Simulation summary

formula	space group	system	functional	result
tetragonal CsRbFCl	P4mm	neutral Cl vacancy defect (Vac_Cl), 32-atom cell	PBE	mean outward shift of the defect site's first shell of neighbours -0.013 Å; largest shift of a host atom 0.074 Å
2H-LaBr2	-	sheet, 1 layer	PBE+D3(BJ)	cleavage energy 0.25 J/m2
monoclinic In3Ga3Sb2As4	Cm	-	PET-MAD-S 1.6 (machine-learned potential)	longitudinal speed of sound in a polycrystal 4.065 km/s; transverse speed of sound in a polycrystal 2.275 km/s; elastic Debye temperature 249.4 K
rhombohedral CoPd	R-3m	(10-10) slab, 3.8 Å film	PBEsol	work function 4.83 eV